Calculations on a film, in (101) orientation, of ZrScSe (roughly 10 angstroms thick, using the ordered phase's crystallographic axes, outermost scandium atoms replaced by gallium) with PBEsol yield a density of states within about 0.2 eV of the Fermi level of 0.805 states/eV per atom.

Calculations on Ir3Mn (Pm-3m) with r2SCAN+SOC yield a density of states within about 0.2 eV of the Fermi level of 1.093 states/eV per atom, a largest spin moment on one atom of 3.302 μB and a largest orbital moment on one atom, in size of 0.136 μB.

Calculations on the (100) facet of GaAg2Sr2 (C2/c) (10.0 Å slab) with SOGGA yield a density of states within about 0.2 eV of the Fermi level of 0.644 states/eV per atom.

With optB88-vdW, we obtain for the (110) facet of Zn3La2Ba (P4/mmm) (5.3 Å slab) (remark: doubtful) a density of states within about 0.2 eV of the Fermi level of 1.274 states/eV per atom.

Calculations on the (100) facet of BiY4Te3 (I4/mmm) (9.2 Å slab) with r2SCAN (remark: doubtful) yield a density of states within about 0.2 eV of the Fermi level of 0.470 states/eV per atom.

Calculations on a film, in (11-20) orientation, of Cu2AgRu (film thickness ~8 Å) with HISS yield a density of states within about 0.2 eV of the Fermi level of 0.279 states/eV per atom and a spin polarisation near the Fermi level of -6.55 %.

With WC, we obtain for ScNdGe (I4/mmm) a density of states within about 0.2 eV of the Fermi level of 5.254 states/eV per atom, a spin polarisation near the Fermi level of 92.25 % and a largest spin moment on one atom of 3.437 μB.

Calculations on the (110) surface of IrPdCuGa (F-43m) (10.6 Å film) with r2SCAN yield a density of states within about 0.2 eV of the Fermi level of 0.519 states/eV per atom.